Calculated properties

| Formula | Symmetry | Case | Theory | Result |
|---|---|---|---|---|
| NV | No. 187 | Ni diffusing interstitially | r2SCAN meta-GGA | QTAIM charge of Ni in the ground-state configuration -0.06 e; μ(Ni) in the lowest-energy state 0.13 μB; ΔV_rel (ground state) 14.7 Å3; shortest Ni–N interatomic distance in the most stable configuration 1.76 Å; shortest Ni–V interatomic distance in the most stable configuration 2.20 Å |
| TiSi | Pnma | Ni migration by the vacancy mechanism, on Si's site, paired with a vacancy of Si, axes b < c < a | r2SCAN meta-GGA | q_Bader(Ni) at the transition state -1.47 e; magnetic moment of Ni at the transition state 0.01 μB; relaxation volume at the saddle point 3.6 Å3; nearest nickel-silicon distance at the transition state 2.25 Å; nearest nickel-titanium distance at the transition state 2.34 Å |